Calculated properties

* amorphous HfO₂ surface carrying 6.7 × 10¹⁴ OH/cm², band of the O-H stretch of OH bonded to two Hf (the lower in wavenumber of 2 such; one mode per cell) at the reacting site after the step O-HfCl3* + H2O → O-HfCl2(OH)* + HCl (earlier: HfCl4 binds at O-H and loses Cl as HCl), 1.2 nm² cell: PBEsol (remark: not checked against measurements; one small patch, and a learned potential made the glass; the product may have lower forms) infrared band strength per cell for out-of-plane polarisation 12 km/mol
* α-cristobalite SiO₂(101) surface with a single-silanol density of 4.9 nm⁻², reaction O-Co(acac)2* + H2O → O-Co(OH)(acac)* + Hacac (co-reactant's ligand exchange; following O-H* + Co(acac)3 → O-Co(acac)2* + Hacac; the grafted Co is bonded to one O and one OH of the surface), 1.63 nm² cell: r2SCAN+rVV10 (remark: this method missed its lab check on barriers; a lower path may exist; a spin crossing wasn't calculated; a structure isn't fully relaxed) transition-state energy relative to the separated reactants 0.09 eV, ΔE‡_overall, largest rise from any state to a subsequent one, desorption step included 2.78 eV